Simulation summary

crystal & symmetry & system & theory & lowest zone-center optical phonon frequency (negative if imaginary) [1/cm] \\
\hline
TaW & Cmmm & biaxially strained by -1.2% in the (001) plane & rev-vdW-DF2 & 132.8 \\